DFT results

hexagonal BiEu₃Na₃Sb₂ [No. 189] by PET-OMat-S (machine-learned potential) → heat of formation -0.77 eV per atom
cubic MoTa₂Ti [No. 216] by DFT-PBEsol → heat of formation -0.01 eV per atom
Mg3GaSn4 [Pmmm] by rMS-RPBEl (remark: doubtful: it includes the strain energy of another functional's geometry) → heat of formation -0.12 eV per atom
tetragonal GeIr₂LaSi [No. 107] by PET-OMat-S (machine-learned potential) → heat of formation -0.92 eV per atom
trigonal ordered In₁.₅Al₀.₅NAs [No. 156] by DFT (LDA) (remark: doubtful: it includes the strain energy of another functional's geometry) → heat of formation -0.05 eV per atom
monoclinic ordered In₀.₁Ga₀.₁Al₀.₈As₀.₄P₀.₆ [No. 6] by TPSS (remark: doubtful: it includes the strain energy of another functional's geometry) → heat of formation -0.50 eV per atom
monoclinic ordered Sn₀.₂Ge₀.₂Si₀.₆ [No. 12] by revTPSS (remark: doubtful: it includes the strain energy of another functional's geometry) → heat of formation 0.08 eV per atom
monoclinic NiP₃Sn₂ [No. 8] by SCAN → heat of formation -0.09 eV per atom
Au2TeBr6 [R-3] by rev-vdW-DF2 → heat of formation -0.36 eV per atom
Ba2OSe [P4/nmm] by SevenNet-0 (machine-learned potential) → heat of formation -2.27 eV per atom
NbS₃-I [No. 2] by MACE-MPA-0 (machine-learned potential) (remark: doubtful: it includes the strain energy of another functional's geometry) → heat of formation -0.76 eV per atom
trigonal CoCuRu [No. 156] by DFT-r2SCAN (remark: doubtful: it includes the strain energy of another functional's geometry) → heat of formation 0.19 eV per atom
orthorhombic AsTa [No. 63] by DFT-HSE06 → heat of formation -0.62 eV per atom
monoclinic AgLiPbSe₂ [No. 13] by DFT-PBEsol → heat of formation -0.51 eV per atom
Pt5CuAl4 [P4/mmm] by DFT (LDA) (remark: doubtful: it includes the strain energy of another functional's geometry) → heat of formation -0.89 eV per atom
tetragonal Ge₂Pt₂Y [No. 139] by DFT-r2SCAN → heat of formation -0.87 eV per atom